MoNbTi2C4 (R-3m), (11-20) face, 6.1 Å film
functional: r2SCAN+SOC
theoretical band gap: 0.00 eV

IrTa (Pmma), (001) face, 4.8 Å film
functional: HSE12s
theoretical band gap: 0.00 eV

BiZn2Ti2La4As3O4 (Fmm2)
functional: HSE06
theoretical band gap: 0.00 eV

Al2GaN2P (P3m1), (11-20) face, 8.3 Å film
functional: HISS
theoretical band gap: 1.81 eV

InMgLi2 (Fm-3m), (110) face, 14.1 Å film
functional: HSE06
theoretical band gap: 0.00 eV

LaInSe3 (P2_1/m)
functional: SCAN
theoretical band gap: 1.14 eV

Ta4C2Se3S (Pm)
functional: HSE06+D3(BJ)
theoretical band gap: 0.00 eV

W3Nb (Fm-3m), (110) face, 4.5 Å film
functional: r2SCAN
theoretical band gap: 0.00 eV